Calculated properties

Q: What does PBEsol on HSE06 geometries give for Cu on Ga's site in wurtzite GaN (space group P63mc) (charge 0, spin 1, about Cs symmetry, nucleus: Ga with 4 N at 1.94 to 1.95 Å, 3.23 Å from the atom with the most spin, mean of 2 alike)?
A: The quadrupole coupling eQVzz/h of ⁶⁹Ga is -3.69 MHz and the net spin on the atom (in its Voronoi cell) is 0.002 electrons.